compound & symmetry & system & theory & remark & theoretical band gap [eV] & observed \\
\hline
copper titanium nitride CuTiN$_{2}$ & P6$_{3}$/mmc & - & WC & - & 0.00 & - \\
ordered Sn$_{0.5}$Si$_{0.5}$C & P3m1 & -1.2% biaxial strain in the (0001) plane & RPBE & - & 1.04 & - \\
HfO$_6$RuSr$_2$ & I4/m, tetragonal & under uniaxial strain of +2.4% in the [100] direction, other dimensions fixed & RPBE & - & 0.00 & - \\
sodium niobium oxide NaNbO$_{2}$ & P6$_{3}$/mmc & - & WC & - & 1.37 & - \\
SnPt$_{2}$S$_{3}$Se$_{3}$ & P3m1 & - & PBE0@PBE & - & 1.59 & - \\
tantalum niobium carbide Ta$_{2}$Nb$_{4}$C$_{3}$ & C2/m & C2/m order with 50% unlike pairs & LDA & - & 0.00 & - \\
stannite-type Cu$_{2}$ZnSnS$_{4}$ & - & +0.75% biaxial strain in the (110) plane & PBEsol & - & 0.00 & - \\
NaLiS2 & P63/mmc & +0.8% uniaxial strain along [1-100] & PBE0@PBE & - & 2.71 & - \\
tungsten molybdenum oxide W$_{2}$MoO$_{9}$ & Cmmm & - & HSE06@PBE & - & 1.86 & - \\
smithsonite (ZnCO$_{3}$) & - & - & GW (G0W0 from PBE) & - & 6.16 & - \\
thallium lutetium telluride TlLuTe$_{2}$ & R-3m & on the lattice of TlSbTe2 & PBEsol & - & 0.50 & - \\
ordered Hf$_{0.25}$Ti$_{0.75}$N & Cmmm & +3% biaxial strain in the (100) plane & PBEsol & - & 0.00 & - \\
ordered Ga$_{0.6}$Al$_{0.4}$As & I-4m2 & - & PBE0 & - & 1.99 & Ga0.6Al0.4As (alloy, F-43m): band gap 1.92 eV (film, 296 K, band-edge photoluminescence peak energy, composition by AES) \\
Pb$_{2}$Ge$_{2}$Se$_{3}$Te & Pm & - & GLLB-SC & - & 0.72 & - \\
MoS2 & - & sheet, +1.5% uniaxial strain along a shortest lattice vector & GLLB-SC & doubtful: the k-points may have missed a band edge, or a crossing of bands & 2.37 & - \\
NbMo3N4 & C2/m & -1% biaxial strain in the (010) plane & PBE & - & 0.00 & - \\
Ga$_{7}$BP$_{8}$ & Pm & on the lattice of Ga7BAs8 & LDA & - & 0.71 & - \\
lanthanum bismuth aluminum oxide LaBiAl$_{2}$O$_{6}$ & P4/mmm & - & HSE06@PBE & - & 4.32 & - \\
4H-SnSe$_{2}$ & - & - & HSE06@PBE & - & 1.06 & SnSe2 (trigonal, P-3m1): band gap 0.97 eV (indirect) \\
NaAg$_{2}$Br$_{2}$I & P3m1 & - & HSE06@PBE & - & 2.50 & - \\
In & I-43d & -1% biaxial strain in the (001) plane & r²SCAN+D3(BJ) & - & 0.00 & unstrained In (I4/mmm): band gap 0 eV (a metal, no gap) \\
stannite-type Cu$_{2}$MgSnSe$_{4}$ & - & on the lattice of Cu2CdSnSe4 & r2SCAN & - & 0.18 & - \\
Ni$_{3}$CuAl$_{4}$ intermetallic & R-3m & +2% biaxial strain in the (0001) plane & rVV10 & - & 0.00 & - \\
lead zirconium titanium oxide Pb$_{2}$ZrTiO$_{6}$ & P4/mmm & at 12 GPa & HSE03 & - & 2.62 & - \\
willemite-II Si3N4 & I-43d & at 6 GPa & GFN1-xTB (tight binding) & - & 4.68 & Si3N4 (amorphous) at ambient pressure: band gap 5.0 eV (298 K) \\
fluorite CdF$_{2}$ & Fm-3m & on the lattice of CaF2 & HSE06 & - & 5.09 & unstrained CdF2 (Fm-3m): band gap 8.0 eV (approximate value) \\
osmium ruthenium arsenide OsRuAs$_{4}$ & P2/m & +1.5% uniaxial strain along [001], other dimensions held & HSE06 & doubtful: the step to a band edge, which was taken from another method's bands, may not hold here & 1.14 & - \\
SnPbO2 & P4mm & - & HSE06 & - & 1.12 & - \\
Hf$_{4}$Zr$_{4}$C$_{3}$N$_{5}$ & Cm & +1.8% shear strain between [100] and [010] & r²SCAN+SOC & - & 0.00 & - \\
FeZnSSe & Cm & - & vdW-DF-cx & - & 0.00 & - \\
strontium zirconium vanadium oxide Sr$_{2}$ZrVO$_{6}$ & P4/mmm & +3% biaxial strain in the (001) plane & PBE & - & 0.00 & - \\
NiAs-type BaO & P63/mmc & - & GW (G0W0 from PBEsol) & - & 3.68 & BaO (Fm-3m): band gap 4.2 eV (single crystal) \\